Q: What does LDA give for Al2GaB3N6 (space group Amm2) (at 1 gigapascals)?
A: The computed band gap is 1.74 eV.

Task: estimate the PBE result for NiCo2VSi2 (space group Pmn2_1) (at 4 gigapascals).
Answer: computed band gap 0.00 eV

Task: estimate the r2SCAN result for Nb2HfN3 (space group I4/mmm) ((110) plane strained biaxially by +1%).
Answer: lattice constant a 3.148 Å, lattice constant c 13.71 Å, density 9.930 g/cm³, mean distance to the nearest neighbour 2.195 Å, shortest distance from N to its first shell of neighbours 2.178 Å and longest distance from N to its first shell of neighbours 2.465 Å

Task: estimate the PBE+U result for Sb4CoNi3O12 (space group P-1).
Answer: lattice constant a 5.443 Å, lattice constant b 5.629 Å and lattice constant c 7.784 Å

Q: What does non-SCC DFTB (tight binding) give for orthorhombic tridymite (SiO2) (space group C222_1) (+4.5% strain along [010], no Poisson relaxation)?
A: The energy relative to the unstrained cell is 8.656 meV/atom and the uniaxial stress, positive in tension is 4.665 GPa.

Task: estimate the HSE06@PBE result for a two-dimensional crystal of GeSe (+2% equibiaxial in-plane strain).
Answer: electron affinity 3.31 eV

Q: What does GFN1-xTB (tight binding) give for SnSi3 (space group R3)?
A: The volume is 23.9 Å³ per atom.

Q: What does PBE give for VNbS5 (space group Pmn2_1)?
A: The computed smallest direct gap is 0.673 eV.

Task: estimate the HSE03 result for ZnPbO2 (space group P4mm) (in the SnZnO2 lattice).
Answer: computed band gap 2.07 eV

Q: What does PET-OMAD-S (machine-learned potential) give for CdAs (space group Pbca)?
A: The shear modulus (Hill average) is 18.93 GPa and the Young's modulus (Hill average) is 51.18 GPa.

Task: estimate the LDA result for Cd3SnSe2Te2 (space group P4mm) ((001) plane strained biaxially by +1%).
Answer: density of states within about 0.2 eV of the Fermi level 0.250 states/eV per atom, energy relative to the unstrained cell 1.793 meV/atom and mean in-plane stress, positive in tension 1.276 GPa

Q: What does MACE-MPA-0+D3(BJ) (machine-learned potential) give for In2Zn2MgO6 (space group R3m) ((0001) plane strained biaxially by +2.4%)?
A: The volume is 13.4 Å³ per atom.

Task: estimate the PET-OMat-S (machine-learned potential) result for AgGdCs2Cl6 (space group Fm-3m).
Answer: volume 32.4 Å³ per atom

Q: What does LDA give for 2H-WSe2 (space group P6_3/mmc) ((0001) plane strained biaxially by +2%)?
A: The energy relative to the unstrained cell is 11.44 meV/atom and the mean in-plane stress, positive in tension is 4.565 GPa.

Task: estimate the PBEsol result for ZrLu3S4 (space group Pm-3m).
Answer: formation energy -1.85 eV per atom

Q: What does PBEsol give for Mg4Se3Te (space group P3m1) (under uniaxial strain of +1.6% in the [1-100] direction)?
A: The lattice constant a is 4.349 Å, the lattice constant c is 13.80 Å, the density is 3.431 g/cm³, the mean distance to the nearest neighbour is 2.596 Å, the shortest distance from Mg to its first shell of neighbours is 2.575 Å and the longest distance from Mg to its first shell of neighbours is 2.798 Å.

Q: What does HSE06 give for ZnO (space group P4/mmm) ((001) plane strained biaxially by -3%)?
A: The computed band gap is 1.34 eV.
When unstrained ZnO (phase not stated) is measured, the band gap is 3.2 eV (near room temperature).

Q: What does LDA give for Ca2RuNbO6 (space group I4/m) (on the lattice of Sr2RuNbO6)?
A: The density of states within about 0.2 eV of the Fermi level is 0.422 states/eV per atom, the spin polarisation near the Fermi level is -78.78 % and the largest spin moment on one atom is 0.777 μB.

Task: estimate the PBEsol result for SnSe2O6 (space group Pa-3) (-1.5% uniaxial strain along [001]).
Answer: volume 15.5 Å³ per atom

Task: estimate the PBE+D3(BJ) result for Sn3ZnO4 (space group I4mm).
Answer: formation energy -1.25 eV per atom

Task: estimate the LDA result for TiZrGeSi3 (space group C2) ((001) plane strained biaxially by -1%).
Answer: longest distance from Si to its first shell of neighbours 3.291 Å and strain normal to the (001) plane 0.308 %

Q: What does r2SCAN give for Cr2SbTe (space group P-6m2) ((0001) plane strained biaxially by +2.4%)?
A: The volume is 23.0 Å³ per atom.

Q: What does r2SCAN+D3(BJ)-ATM give for HgSrPBr (space group Pmm2)?
A: The formation energy is -1.08 eV per atom.

Task: estimate the r2SCAN+D3(BJ)-ATM result for Al3YLa2O9 (space group P-3m1) (under uniaxial strain of -0.8% in the [11-20] direction).
Answer: computed smallest direct gap 3.958 eV